First-principles data

r²SCAN+rVV10 predicts that the reaction APTES → SiC9H23NO3* (in which the surface's N-Si bond parts; APTES = (3-aminopropyl)triethoxysilane) on amorphous Si3N4 with 4.3 NH2 and 4.3 NH per nm² (1.16 nm² cell) (remark: one patch of a glass that a learned potential made; the slab has a lower form) has a N–Si separation at the saddle point for the bond that forms of 2.30 angstrom, a d_TS(N–Si) of the bond cleaved in the reaction of 2.45 angstrom, a lower limit on the imaginary-mode wavenumber at the TS of 192 1/cm and a zero-point energy difference between the transition state and the separated reactants of 0.04 eV.